{"formula": "tantalum molybdenum telluride TaMoTe4", "sg": "Pmn2_1", "case": "2D slab, 1 layer thick", "xc": "DFT-LDA", "DOS within ~0.2 eV of EF [states/eV per atom]": 0.348}
{"formula": "Ti2Ni9Zn", "sg": "P4/mmm", "case": "neutral Ni-on-Ti antisite, 48-atom cell", "xc": "DFT (PBEsol)", "near-EF spin polarization [%]": -24.91}
{"formula": "potassium lithium thorium sulfide K2Li2ThS4", "sg": "C2/m", "case": "phosphorus substituting for sulfur (PS) (next to 1 Li), site fraction 1/16", "xc": "DD-r²SCANH", "remark": "doubtful", "calculated largest Eg near the Fermi energy [eV]": 2.172}
{"formula": "lithium hafnium chloride Li2HfCl6", "case": "bromine substituting for chlorine (BrCl) in a sheet, site fraction 1/24", "xc": "DFT-LDA", "remark": "doubtful: it includes the strain energy of another functional's geometry", "energy of substitution [eV]": 0.41}
{"formula": "ordered Cd0.5Zn0.5S0.5Se0.5", "sg": "Pm", "case": "neutral selenium on the sulfur site (SeS) (site 2 of 4), 32 atoms/cell", "xc": "hybrid DFT (HSE06)", "average outward displacement of the defect's nearest neighbors [Å]": 0.079, "greatest distance moved by any host atom [Å]": 0.115}
{"formula": "Mn-Co-Sn compound Mn2CoSn", "sg": "F-43m", "case": "chromium substituting for manganese (CrMn) (next to 4 Mn and 4 Sn), site fraction 1/16", "xc": "hybrid DFT (HSE06)", "remark": "doubtful: it includes the strain energy of another functional's geometry", "energy of substitution [eV]": 0.60}
{"formula": "Sn2PtS5Se", "sg": "Cm", "case": "2D slab, N = 2 layers", "xc": "HSE06+D3(BJ)", "remark": "doubtful", "VBM depth below vacuum [eV]": 6.60}
{"formula": "Mn5Si3-type Ti5Si3", "case": "indium substituting for silicon (InSi), site fraction 1/12", "xc": "DFT (r2SCAN)", "energy of substitution [eV]": 2.18}
{"formula": "lead sulfide PbS", "sg": "P6_3/mmc", "xc": "HSE12", "calculated largest Eg near the Fermi energy [eV]": 0.491, "calculated energy of the lowest unoccupied state relative to the highest occupied state [eV]": 0.491, "measured": "PbS (phase not stated): band gap = 0.41 eV (direct, bulk)"}
{"formula": "Pd-Cu-In compound Pd4CuIn", "sg": "C2/m", "case": "platinum substituting for palladium (PtPd) (next to 2 Cu, 3 In and 7 Pd), site fraction 1/24", "xc": "BEEF-vdW", "remark": "doubtful: it includes the strain energy of another functional's geometry", "energy of substitution [eV]": 0.11}
{"formula": "Ta4V3", "sg": "P6/mmm", "case": "neutral Ta vacancy (14-fold site), 28-atom cell, V-rich", "xc": "r²SCAN+SOC", "remark": "doubtful: it includes the strain energy of another functional's geometry", "formation energy [eV]": 3.37}
{"formula": "Pt2Si", "sg": "P31m", "case": "Li substituting for Si (9-fold site), 1 in 9", "xc": "SCAN+rVV10", "remark": "doubtful: it includes the strain energy of another functional's geometry", "energy of substitution [eV]": 1.34}